DFT results

formula & symmetry & theory & result \\
\hline
Lu5Sn3O & I4/mcm & r2SCAN & C$_{11}$ 135 GPa; C$_{12}$ 30.7 GPa; C$_{13}$ 54.4 GPa; C$_{33}$ 131 GPa; C$_{44}$ 62.3 GPa; C$_{66}$ 47.3 GPa \\
MgAg$_{2}$Sn intermetallic & P4/mmm & r2SCAN & C$_{11}$ 109 GPa; C$_{12}$ 54.5 GPa; C$_{13}$ 61.3 GPa; C$_{33}$ 102 GPa; C$_{44}$ 21.8 GPa; C$_{66}$ 26.0 GPa \\
calcium iron germanide (CaFe$_{6}$Ge$_{6}$) & P6/mmm & r2SCAN & C$_{11}$ 228 GPa; C$_{12}$ 61.8 GPa; C$_{13}$ 49.5 GPa; C$_{33}$ 315 GPa; C$_{44}$ 67.5 GPa \\
MgFe$_{4}$Rh$_{5}$ intermetallic & P4/mmm & r2SCAN & C$_{11}$ 293 GPa; C$_{12}$ 148 GPa; C$_{13}$ 131 GPa; C$_{33}$ 280 GPa; C$_{44}$ 114 GPa; C$_{66}$ 112 GPa \\
lanthanum zirconium platinum germanide (La$_{2}$ZrPt$_{3}$Ge$_{4}$) & P$\bar{4}$m2 & r2SCAN & C$_{11}$ 181 GPa; C$_{12}$ 92.3 GPa; C$_{13}$ 97.6 GPa; C$_{33}$ 176 GPa; C$_{44}$ 40.1 GPa; C$_{66}$ 38.1 GPa \\
K2SnBr6 & P21/c & r²SCAN+rVV10 & C$_{11}$ 21.8 GPa; C$_{12}$ 11.1 GPa; C$_{13}$ 14.6 GPa; C$_{22}$ 19.1 GPa; C$_{23}$ 12.9 GPa; C$_{33}$ 23.0 GPa \\
NiSc6Se5 & C2/m & r2SCAN & C$_{44}$ 55.2 GPa; C$_{55}$ 55.0 GPa; C$_{66}$ 50.9 GPa; C$_{15}$ -7.4 GPa; C$_{25}$ 7.1 GPa; C$_{35}$ -1.6 GPa \\
ZrNiIr$_{2}$ intermetallic & P4/mmm & r2SCAN & C$_{11}$ 388 GPa; C$_{12}$ 168 GPa; C$_{13}$ 197 GPa; C$_{33}$ 367 GPa; C$_{44}$ 156 GPa; C$_{66}$ 171 GPa \\
NbFe3Al2 & C2/m & r2SCAN & C$_{44}$ 39.6 GPa; C$_{55}$ 83.8 GPa; C$_{66}$ 92.0 GPa; C$_{15}$ -6.7 GPa; C$_{25}$ 29.8 GPa; C$_{35}$ -4.3 GPa \\
strontium palladium silicide (Sr$_{3}$Pd$_{4}$Si$_{4}$) & Immm & r2SCAN & C$_{44}$ 39.5 GPa; C$_{55}$ 42.7 GPa; C$_{66}$ 34.2 GPa \\
ScCoIn intermetallic & Pnma & r2SCAN & C$_{11}$ 147 GPa; C$_{12}$ 69.0 GPa; C$_{13}$ 40.5 GPa; C$_{22}$ 107 GPa; C$_{23}$ 78.3 GPa; C$_{33}$ 170 GPa \\
LaMn6GaGe5 & Amm2 & r2SCAN & C$_{44}$ 52.6 GPa; C$_{55}$ 52.5 GPa; C$_{66}$ 67.0 GPa \\